Computed values

r2SCAN meta-GGA predicts that ScMnSi (space group #189) has a cell volume per atom of 16.5 Å³ per atom.
r2SCAN meta-GGA gives Ba2Ga3Sn (space group #156) a total magnetic moment per atom of 0.00 Bohr magnetons per atom.
r2SCAN meta-GGA predicts that LiBeAs (space group #129) has a lattice contribution to the thermal conductivity along a at room temperature (Boltzmann transport, r2SCAN functional) of 9.97 W m⁻¹ K⁻¹, a κ_L along b at room temperature (r2SCAN, phonon BTE) of 9.97 W m⁻¹ K⁻¹, a lattice thermal conductivity along the c axis at room temperature (BTE, r2SCAN) of 4.60 W m⁻¹ K⁻¹, a MFP below which phonons contribute 50% of κ_lat at room temperature (r²SCAN, BTE) of 17.5 nm, an average LTC at room temperature excluding isotope scattering, from r2SCAN Boltzmann transport calculations of 8.20 W m⁻¹ K⁻¹ and a proportion of the scattering of heat-conducting phonons due to four-phonon processes at room temperature with the r²SCAN meta-GGA of 9.6 %.
r2SCAN meta-GGA gives Ca2Er3Te6 (space group #12) a λ_ep⟨(ħω)²⟩ with the r²SCAN functional of 32 meV² and an Allen-Dynes logarithmic average frequency ω_ln calculated with the r2SCAN functional of 11.2 meV.